DFT results

Q: What does DFT (r2SCAN) give for In5Te2Se2S (No. 160)?
A: The electronic density of states near the Fermi level (within about 0.4 eV) is 0.369 states/eV per atom.

Q: What does DFT (LDA) give for a Rb2HgGeSe4(100) slab (No. 82) (7.7 Å film)?
A: The conduction band minimum below the vacuum level is 3.92 eV.

Task: estimate the DFT (r2SCAN) result for a TiV2(10-10) slab (No. 194) (13.0 Å film).
Answer: mean nearest-neighbour distance 2.528 Å, geometric slab thickness excluding atomic radii 11.41 Å and shortest interatomic distance d_min 2.133 Å

Task: estimate the HSE06+D3(BJ) result for a substitutional arsenic impurity at the sulfur site in LaSAt (No. 166) (1 in 8).
Answer: calculated maximum gap around the Fermi energy 1.687 eV, calculated electronic gap between occupied and empty levels 1.101 eV, net magnetic moment of the simulation cell (spin only) 1 μ_B and maximum site-projected spin moment 0.308 μ_B